HSE06@PBE run on monoclinic Ga5AlP6 (space group #6), biaxial ε_∥ = +3%, (001) plane finished: theoretical electronic band gap = 1.82 eV